Calculated properties

At the r2SCAN level, a neutral Mg vacancy in Mg5Au2 [Ibam] shows a total magnetic moment change ΔM upon vacancy formation of 0.00 Bohr magnetons.
At the G0W0 from r2SCAN, before the exciton level, SbPO2F6 [P-1] shows a calculated QP gap E_g (G₀W₀, no e–h interaction) of 9.38 eV.
According to r2SCAN+rVV10, the (110) facet of Ag2BeSnSe4 [I-42m] (remark: may be polar) has a surface energy of 0.50 J/m2.
According to r2SCAN, the (10-12) facet of Ti3PtC2 [P63/mmc] has a WF of 3.57 eV.
At the r2SCAN+rVV10 level, Hg7Cd24PtTe32 [P2] shows a volume per atom of 34.4 Å3/atom.
According to the study of doping limits (r2SCAN, against HSE06's band edges), cadmoindite (CdIn2S4) has an n-type doping limit below the CBM of -0.44 eV and a p-type doping limit above the VBM of 1.16 eV.
According to r2SCAN+rVV10, the (001) facet of Pd2SnBi [Pmmn] has a WF of 4.39 eV.
At the r2SCAN level, Co2VAl [Fm-3m] shows a K_0 of 206 GPa.
At the RPBE level, the (001) facet of Mn2Pd3 [I4/mmm] shows a RPBE E_ads(O2, molecular) of -0.12 eV.
At the band alignment (HSE06, as a correction to r2SCAN) level, the (100) surface of Ca2GeO4 [Pnma] (against: SiC) shows a HSE06 electron injection barrier from cubic SiC of 4.17 eV, a hole barrier height Φ_h from cubic-phase SiC (HSE06) of -0.94 eV and a minimum band offset relative to cubic SiC at the most stable surface (HSE06) of -0.94 eV.
At the r2SCAN+rVV10 level, Ba3HfTa4O15 [Pc] (remark: or more) shows a m_h* along the heaviest direction of 50 m_0.
At the r2SCAN+rVV10 level, Dy4Te3S4 [C2/m] (remark: 4f moments left out) shows a total magnetic moment per atom of 0.00 Bohr magnetons per atom.
At the r2SCAN level, CdAsP [I212121] shows a heat of formation of -0.15 eV/atom.
At the r2SCAN level, the (11-24) facet of RbHgAs [P63/mmc] shows an ionization potential of 3.66 eV.
At the r2SCAN+rVV10 level, PrGeBi [Cmcm] shows a density of 8.54 g/cm³, a decomposition energy (negative if stable) of 27 meV/atom and a D(E_F) of 0.29 per eV per atom.
At the HSE06 level, CaMn16Cr7O32 [P1] shows a volume per atom of 11.0 Å3/atom.